We ran DFT-PBEsol on Hg3SeTe2 in I-4m2 (on the lattice of Cd3SeTe2) and found that its mean distance to the nearest neighbour is 2.736 Å and its mean distance from the Hg site to its 4 nearest neighbours is 2.755 Å.

When BaSrTi2O6 in P4/mmm (+1.5% uniaxial strain along [001], other dimensions held) is calculated with DFT-PBE, the mean distance to the nearest neighbour is 2.157 Å, the shortest distance from Ba to its first shell of neighbours is 2.816 Å and the longest distance from Ba to its first shell of neighbours is 2.881 Å.

When CdZn3S4 in P3m1 (+2% biaxial strain in the (0001) plane, other dimensions held) is calculated with DFT-PBEsol, the mean distance to the nearest neighbour is 2.362 Å, the shortest distance from Cd to its first shell of neighbours is 2.487 Å and the longest distance from Cd to its first shell of neighbours is 2.529 Å.

We ran DFT (LDA) on KNaH2 in P4/mmm (under +4.5% shear between [110] and [001]) and found that its mean distance to the nearest neighbour is 2.576 Å, its shortest distance from Na to its first shell of neighbours is 2.576 Å and its longest distance from Na to its first shell of neighbours is 2.579 Å.

We ran DFT (LDA) on rhombohedral perovskite lanthanum aluminate (+2.4% [1-100] uniaxial strain, lateral dimensions fixed) and found that its mean distance to the nearest neighbour is 2.014 Å, its shortest distance from La to its first shell of neighbours is 2.482 Å and its longest distance from La to its first shell of neighbours is 2.925 Å.

When BaCaTi2O6 in P4/mmm (under +6.75% shear between [110] and [001]) is calculated with DFT-PBEsol, the mean distance to the nearest neighbour is 2.070 Å, the shortest distance from O to its first shell of neighbours is 1.898 Å and the longest distance from O to its first shell of neighbours is 2.016 Å.

We ran DFT-PBEsol on a 2D sheet of Al5Ga3Te4Se4 (biaxially strained in plane by -0.8%) and found that its mean distance to the nearest neighbour is 2.516 Å, its height between the outermost atoms is 5.019 Å, its shortest distance from Al to its first shell of neighbours is 2.466 Å and its longest distance from Al to its first shell of neighbours is 2.621 Å.

When a sheet of Ga2Ge2S5 is calculated with DFT-PBE, the mean distance to the nearest neighbour is 2.534 Å, the height between the outermost atoms is 11.99 Å, the lattice constant a is 3.680 Å and the mean distance from the Ga site to its 6 nearest neighbours is 2.560 Å.

We ran DFT-PBE on VMn3O8 in Pmmm (+1.5% biaxial strain in the (010) plane, other dimensions held) (remark: doubtful) and found that its mean distance to the nearest neighbour is 1.913 Å, its shortest distance from O to its first shell of neighbours is 1.903 Å and its longest distance from O to its first shell of neighbours is 1.973 Å.

When PtCoNiAl in P4mm (on the lattice of TiCoNiAl) is calculated with DFT-PBE, the mean distance to the nearest neighbour is 2.507 Å and the mean distance from the Pt site to its 14 nearest neighbours is 2.760 Å.

We ran PBE+D3(BJ) on Bi2Te3 (bismuth telluride) in R-3m (under biaxial strain of +2% in the (0001) plane, other dimensions fixed) and found that its mean distance to the nearest neighbour is 3.125 Å, its shortest distance from Te to its first shell of neighbours is 3.090 Å and its longest distance from Te to its first shell of neighbours is 3.267 Å.

When NiAl2 in I4/mmm (under +4.5% shear between [001] and [100]) is calculated with DFT-PBEsol, the mean distance to the nearest neighbour is 2.508 Å, the shortest distance from Al to its first shell of neighbours is 2.508 Å and the longest distance from Al to its first shell of neighbours is 2.728 Å.